DFT results

DD-r²SCAN predicts that a nearest-neighbor Nb_Hf–Mg_Hf pair in monoclinic HfO₂ (global-minimum configuration found for each charge state) (remark: not checked against measurements) has a relaxation volume of the defect with charge -2, electron chemical potential at the VBM of 2.1 Å³ and a relaxation volume in charge state -2 with the Fermi level at the conduction band minimum of -0.4 Å³.